Formula  Symmetry  Method  Calculated band gap [eV]
IrBeSi  F-43m, cubic  PBEsol  0.00